According to DFT (r2SCAN), vacancy-mediated bismuth diffusion in hexagonal MoC (molybdenum monocarbide) [P-6m2] (substitutional on the C site, paired with V_C) has a Bader atomic charge of bismuth in the transition-state configuration of -0.22 e, a local magnetic moment on Bi in the transition state of 0 μ_B, a relaxation volume ΔV_rel at the transition state of 24.1 Å^3, a nearest bismuth-carbon distance at the transition state of 2.35 Å and a nearest bismuth-molybdenum distance at the transition state of 2.37 Å.